Calculated properties

Task: estimate the GAM result for MgAl$_2$Se$_4$ (I$\bar{4}$2m, No. 121) (remark: without LO-TO splitting).
Answer: maximum zone-center phonon frequency (no LO-TO splitting) 391 cm⁻¹

Q: What does r2SCAN give for Sc2HgSeTe3 (#1) (remark: without LO-TO splitting)?
A: The maximum zone-center phonon frequency (no LO-TO splitting) is 276 cm⁻¹.

Task: estimate the PBEsol result for Ti (Fddd, No. 70) (remark: without LO-TO splitting).
Answer: maximum zone-center phonon frequency (no LO-TO splitting) 189 cm⁻¹

Task: estimate the r2SCAN+D3(BJ) result for Sn$_3$PtS$_6$Se$_2$ (P3m1, No. 156) (remark: without LO-TO splitting).
Answer: maximum zone-center phonon frequency (no LO-TO splitting) 360 cm⁻¹

Task: estimate the r2SCAN+rVV10 result for PtPdTe4 (P21/c) (remark: without LO-TO splitting).
Answer: maximum zone-center phonon frequency (no LO-TO splitting) 158 cm⁻¹

Q: What does r2SCAN give for HfSn2PtS8 (C2/m) (+3% biaxial strain in the (100) plane, other dimensions held) (remark: without LO-TO splitting)?
A: The maximum zone-center phonon frequency (no LO-TO splitting) is 330 cm⁻¹.

Task: estimate the MACE-MPA-0 (machine-learned potential) result for PdFeOTe (P4/nmm, No. 129) (under uniaxial strain of -1.5% in the [110] direction, other dimensions fixed) (remark: doubtful: this method may have relaxed the cell to another structure than the given one; without LO-TO splitting).
Answer: maximum zone-center phonon frequency (no LO-TO splitting) 496 cm⁻¹

Q: What does HSE06 give for Cr$_2$In (I4/mmm, No. 139) (remark: without LO-TO splitting)?
A: The maximum zone-center phonon frequency (no LO-TO splitting) is 393 cm⁻¹.

Task: estimate the PBEsol result for SrAlPt$_2$Sn (I$\bar{4}$m2, No. 119) (remark: without LO-TO splitting).
Answer: maximum zone-center phonon frequency (no LO-TO splitting) 249 cm⁻¹

Task: estimate the r2SCAN result for Ga$_4$PAsSb$_2$ (P$\bar{4}$m2, No. 115) (remark: without LO-TO splitting).
Answer: maximum zone-center phonon frequency (no LO-TO splitting) 331 cm⁻¹

Task: estimate the r2SCAN result for CsMg$_2$Cd$_2$As$_3$ (Pmmm, No. 47) (remark: without LO-TO splitting).
Answer: maximum zone-center phonon frequency (no LO-TO splitting) 267 cm⁻¹

Q: What does optB88-vdW give for ZrTi$_3$S$_8$ (R$\bar{3}$m, No. 166) (at 6 GPa) (remark: without LO-TO splitting)?
A: The maximum zone-center phonon frequency (no LO-TO splitting) is 397 cm⁻¹.

Task: estimate the HSE06+D3(BJ) result for ZrSHCl (R3m) (+2.4% uniaxial strain along [1-100], other dimensions held) (remark: without LO-TO splitting).
Answer: maximum zone-center phonon frequency (no LO-TO splitting) 1391 cm⁻¹

Q: What does MACE-MPA-0 (machine-learned potential) give for Ta$_4$CN$_3$ (Pmm2, No. 25) (remark: without LO-TO splitting)?
A: The maximum zone-center phonon frequency (no LO-TO splitting) is 547 cm⁻¹.

Task: estimate the PBEsol result for Ga$_4$PAs$_3$ (I$\bar{4}$2m, No. 121) (remark: without LO-TO splitting).
Answer: maximum zone-center phonon frequency (no LO-TO splitting) 346 cm⁻¹

Q: What does HSE06 give for CsLaIn2Br6 (R3) (remark: without LO-TO splitting)?
A: The maximum zone-center phonon frequency (no LO-TO splitting) is 148 cm⁻¹.

Q: What does CHGNet 0.3.0+D3(BJ) (machine-learned potential) give for LiSO$_3$F (C2/m, No. 12) (+0.75% biaxial strain parallel to (001)) (remark: without LO-TO splitting)?
A: The maximum zone-center phonon frequency (no LO-TO splitting) is 1250 cm⁻¹.

Q: What does LDA give for PbHg$_2$ZnTe$_4$ (P3m1, No. 156) (remark: without LO-TO splitting)?
A: The maximum zone-center phonon frequency (no LO-TO splitting) is 175 cm⁻¹.

Task: estimate the r2SCAN result for ScAl$_5$N$_6$ (P31m, No. 157) (remark: without LO-TO splitting).
Answer: maximum zone-center phonon frequency (no LO-TO splitting) 772 cm⁻¹

Q: What does SevenNet-0 (machine-learned potential) give for hexagonal CoNiP (remark: without LO-TO splitting)?
A: The maximum zone-center phonon frequency (no LO-TO splitting) is 378 cm⁻¹.

Q: What does MACE-MPA-0 (machine-learned potential) give for SrNiRuGe2 (I-4m2) (-1.5% biaxial strain in the (001) plane) (remark: without LO-TO splitting)?
A: The maximum zone-center phonon frequency (no LO-TO splitting) is 237 cm⁻¹.

Task: estimate the PBEsol result for Nb$_3$Co$_2$Mg$_3$ (P$\bar{6}$2m, No. 189) (remark: without LO-TO splitting).
Answer: maximum zone-center phonon frequency (no LO-TO splitting) 336 cm⁻¹

Task: estimate the HSE06 result for NiBiIn$_4$ (P4/mmm, No. 123) (remark: without LO-TO splitting).
Answer: maximum zone-center phonon frequency (no LO-TO splitting) 172 cm⁻¹

Task: estimate the PBEsol result for Hf3ZrCN3 (P3m1) (remark: without LO-TO splitting).
Answer: maximum zone-center phonon frequency (no LO-TO splitting) 701 cm⁻¹